Simulation summary

PET-OMat-S (machine-learned potential) predicts that Co<sub>2</sub>RhIr [No. 119] has a lowest Γ-point phonon frequency excluding acoustic modes (imaginary reported as negative) of 149.8 cm^-1.
rVV10 predicts that BiTeSe<sub>4</sub> [No. 2] has a lowest Γ-point phonon frequency excluding acoustic modes (imaginary reported as negative) of 42.05 cm^-1.
PET-OMat-S (machine-learned potential) gives Ba2LuWO6 [Fm-3m] a lowest Γ-point phonon frequency excluding acoustic modes (imaginary reported as negative) of 66.73 cm^-1.
GGA-PBEsol gives PdVS<sub>2</sub> [No. 187] a lowest Γ-point phonon frequency excluding acoustic modes (imaginary reported as negative) of 105.3 cm^-1.
PET-MAD-S 1.6 (machine-learned potential) gives RaPo<sub>3</sub> [No. 127] a lowest Γ-point phonon frequency excluding acoustic modes (imaginary reported as negative) of 15.80 cm^-1.
SevenNet-l3i5 (machine-learned potential) gives Ti<sub>3</sub>GeC [No. 63] a lowest Γ-point phonon frequency excluding acoustic modes (imaginary reported as negative) of 126.0 cm^-1.
GGA-PBEsol gives Nb<sub>4</sub>Ti [No. 12] a lowest Γ-point phonon frequency excluding acoustic modes (imaginary reported as negative) of 92.28 cm^-1.
GGA-PBEsol predicts that AgAuZr<sub>6</sub> [No. 139] has a lowest Γ-point phonon frequency excluding acoustic modes (imaginary reported as negative) of 68.94 cm^-1.
GGA-PBEsol predicts that GaCuPd [No. 107] has a lowest Γ-point phonon frequency excluding acoustic modes (imaginary reported as negative) of 155.2 cm^-1.
GGA-PBEsol gives Al<sub>2</sub>NiRh [No. 225] a lowest Γ-point phonon frequency excluding acoustic modes (imaginary reported as negative) of 169.0 cm^-1.
GGA-PBEsol gives Mn5Fe [Cmmm] (remark: doubtful) a lowest Γ-point phonon frequency excluding acoustic modes (imaginary reported as negative) of 162.1 cm^-1.
GGA-PBEsol predicts that Zn<sub>3</sub>HgSe<sub>4</sub> [No. 156] has a lowest Γ-point phonon frequency excluding acoustic modes (imaginary reported as negative) of 24.34 cm^-1.
PET-OMat-S (machine-learned potential) gives CrWV<sub>3</sub> [No. 12] a lowest Γ-point phonon frequency excluding acoustic modes (imaginary reported as negative) of 94.06 cm^-1.
GGA-PBEsol gives Al<sub>3</sub>PdSc<sub>3</sub>Si<sub>2</sub> [No. 189] a lowest Γ-point phonon frequency excluding acoustic modes (imaginary reported as negative) of 142.0 cm^-1.
GGA-PBEsol gives Sn<sub>2</sub>NiAuPd [No. 156] a lowest Γ-point phonon frequency excluding acoustic modes (imaginary reported as negative) of 23.20 cm^-1.
PET-MAD-S 1.6+D3(BJ) (machine-learned potential) predicts that Ga<sub>5</sub>InSe<sub>5</sub>S [No. 8] has a lowest Γ-point phonon frequency excluding acoustic modes (imaginary reported as negative) of 53.97 cm^-1.
GGA-PBEsol gives FeCo5Ga4 [P4/mmm] a lowest Γ-point phonon frequency excluding acoustic modes (imaginary reported as negative) of 83.08 cm^-1.
PET-MAD-S 1.6 (machine-learned potential) predicts that Ti<sub>3</sub>PN [No. 63] has a lowest Γ-point phonon frequency excluding acoustic modes (imaginary reported as negative) of 170.7 cm^-1.
rVV10 gives Sn<sub>2</sub>VTi<sub>2</sub>S<sub>10</sub> [No. 12] a lowest Γ-point phonon frequency excluding acoustic modes (imaginary reported as negative) of 21.87 cm^-1.
MACE-MPA-0 (machine-learned potential) predicts that BaPt3As [Cmcm] has a lowest Γ-point phonon frequency excluding acoustic modes (imaginary reported as negative) of 45.92 cm^-1.
GGA-PBEsol predicts that GaInSe<sub>3</sub> [No. 9] has a lowest Γ-point phonon frequency excluding acoustic modes (imaginary reported as negative) of 39.60 cm^-1.
GGA-PBEsol gives Mn2Fe2Co3 [Imm2] (remark: doubtful) a lowest Γ-point phonon frequency excluding acoustic modes (imaginary reported as negative) of 106.9 cm^-1.
GGA-PBEsol gives Al<sub>6</sub>CuNi<sub>2</sub>Rh<sub>3</sub> [No. 12] a lowest Γ-point phonon frequency excluding acoustic modes (imaginary reported as negative) of 78.53 cm^-1.
PET-OMat-S (machine-learned potential) predicts that Pd<sub>8</sub>SbTe<sub>2</sub> [No. 12] has a lowest Γ-point phonon frequency excluding acoustic modes (imaginary reported as negative) of 47.39 cm^-1.